{"compound": "CH3CHCHC adsorbed on the Co/Si termination of CoSi(100)", "method": "optB88-vdW//rev-vdW-DF2", "remark": "the same calculation in rev-vdW-DF2 missed its lab check", "ΔE_form (ref. CH4(g) and H2(g)) [eV]": 3.70}